Calculated properties

transition-state theory on r2SCAN+rVV10 predicts that H2 adsorbed on a full inhibitor layer of octylphosphonic acid (bound by OctPO3H2 → PC8H18O3* + ½ H2; 5.0 per nm²) on clean (100)-oriented TiN surface (at a gas pressure of 10 Pa, in a 1.78 nm² simulation cell) (remark: this method missed its lab check on layers' densities and losses) has a log10(θ) at adsorption-desorption equilibrium for the intact molecule, 250 °C, reactions ignored of -8.4.